Calculated properties

Q: What does HSE06 give for B13C2 [R-3m, No. 166] (r2SCAN structure)?
A: The product of bulk resistivity and electron mean free path for current along a, with constant mean free path is 24.2 ×10⁻¹⁶ Ω m², the ρλ along the c axis at constant λ is 13.1 ×10⁻¹⁶ Ω m² and the ρ·λ (constant-MFP model, with ρ taken as 3/Tr σ) is 18.8 ×10⁻¹⁶ Ω m².